Calculated properties

| Compound | System | Theory | Remark | ΔE_ads per HF vs. the bare slab (exothermic if negative) [eV] |
|---|---|---|---|---|
| freestanding (101)-oriented ZrO2 thin film 8 cation layers thick, cut from the ferroelectric orthorhombic Pca2_1 phase | P ∥ c, 3 HF(ads) per face, 37 Å² cell | PBEsol on r2SCAN+rVV10 geometries | not checked against measurements; includes the effect of the field from its faces' net charge; the bare film is only metastable; it may have no barrier to the lower form; only metastable | -1.861 |